Computed values

crystal & symmetry & system & observed & method & remark & result \\
\hline
Sn$_4$OF$_6$ & P2$_1$2$_1$2$_1$ & - & - & r2SCAN & - & formation energy -2.23 eV atom⁻¹ \\
SrPd2SnAs & P4/nmm & neutral As vacancy, 30-atom cell & - & PBEsol & doubtful: it relaxed to a cell whose proportions differ from the given one's by over 8% & DOS near E$_F$ (about ±0.4 eV) 0.489 states/eV per atom \\
HfCs$_2$BrI$_5$ & I4mm & neutral hydrogen interstitial ($\mathrm{H_{i}}$), pure-element reservoirs, 36-atom supercell & - & SOGGA & doubtful: it includes the strain energy of another functional's geometry & formation energy 1.91 eV \\
Co$_3$Rh$_3$Mo$_2$ & P-6m2 & neutral cobalt-on-molybdenum antisite ($\mathrm{Co_{Mo}}$) (site 2 of 2), pure-element reservoirs, 24-atom supercell & - & r2SCAN & - & formation energy 0.35 eV \\
PbZr$_2$Sr$_3$O$_9$ & P-3m1 & - & - & MACE-MPA-0 (machine-learned potential) & - & formation energy -2.82 eV atom⁻¹ \\
In$_2$Ir$_2$La & I4/mmm & (100)-oriented surface, 4.3 Å thick & - & vdW-DF-cx & doubtful & electron work function 3.56 eV \\
ZrSSe & P2/m & freestanding sheet, 1 monolayer & ZrSSe (P-3m1): band gap = 1.46 eV (single crystal, n-type, approximate) & HSE06+D3 & - & computed band gap E$_g$ 1.32 eV \\
SnHfSSe$_3$ & Pm & freestanding sheet, 2 monolayers & - & rVV10 & - & cleavage energy 0.37 J/m2 \\
VOF & P4$_1$2$_1$2 & (001)-oriented surface, 9.1 Å thick & - & PBEsol & - & electron work function 3.44 eV \\
Ga$_6$Al$_2$TeS$_5$Se$_2$ & Cm & - & - & LDA & doubtful & electron band mass 0.48 m₀ \\
Ni$_6$V$_7$ & R-3m & - & - & PBEsol & - & DOS near E$_F$ (about ±0.4 eV) 1.225 states/eV per atom \\
PtAg$_3$F$_7$ & Cm & neutral silver-site vacancy ($\mathrm{V_{Ag}}$) (3-fold site), pure-element reservoirs, 33-atom supercell & - & PBEsol & - & formation energy 0.75 eV \\
Al$_2$Ti$_3$ & R-3m & neutral titanium-site vacancy ($\mathrm{V_{Ti}}$) (next to 6 Al and 8 Ti), supercell of 35 atoms, under titanium-rich conditions & - & r2SCAN & - & formation energy 2.39 eV \\
CuZn$_3$O$_4$ & Pm-3m & - & - & LDA+U & doubtful: it includes the strain energy of another functional's geometry & mixing energy relative to ZnO and CuO in the Fm-3m structure -0.980 meV atom⁻¹ \\
Sc$_2$Ba$_2$O$_5$ & C2/c & nitrogen incorporated on the oxygen sublattice ($\mathrm{N_{O}}$) (site 2 of 4), 1 of 20 replaced & - & N12 & - & net μ$_{spin}$ per cell 0.999 μB; highest spin magnetic moment among all atomic sites 0.589 μB \\
Cu$_3$SbTe$_4$ & I-42m & - & - & PBEsol & without LO-TO splitting & highest-frequency Γ mode without LO–TO splitting 187 cm⁻¹ \\